Calculated properties

compound & space group & case & theory & result \\
\hline
AlBN2 & P3m1 & (0001)-plane biaxial strain: +0.75% & PBEsol & softest optical mode frequency at q = 0 (negative if unstable) 301.9 cm⁻¹; mean electronic dielectric constant ε_∞ 4.939; mean long-wavelength refractive index 2.222; Δn (n_e − n_o) -0.013 \\
WVS3Se & P3m1 & - & rVV10 & softest optical mode frequency at q = 0 (negative if unstable) 16.94 cm⁻¹ \\
C16H22Br6F2As2Sn & P-1 & - & rVV10 & softest optical mode frequency at q = 0 (negative if unstable) 26.72 cm⁻¹ \\
Re4NbTa2 & C2/m & - & MACE-MPA-0 (machine-learned potential) & softest optical mode frequency at q = 0 (negative if unstable) 102.3 cm⁻¹ \\
GaCu2Hf2SiAs2 & P-4m2 & - & PBEsol & softest optical mode frequency at q = 0 (negative if unstable) 80.30 cm⁻¹ \\
Sn3Mn2La9 & P-3m1 & - & PET-OMat-S (machine-learned potential) & softest optical mode frequency at q = 0 (negative if unstable) -97.01 cm⁻¹ \\
Ga2In2As3Sb & Fmm2 & - & SevenNet-0 (machine-learned potential) & softest optical mode frequency at q = 0 (negative if unstable) 59.31 cm⁻¹ \\
CoOsCaC2 & I-4m2 & - & HISS & softest optical mode frequency at q = 0 (negative if unstable) 89.63 cm⁻¹ \\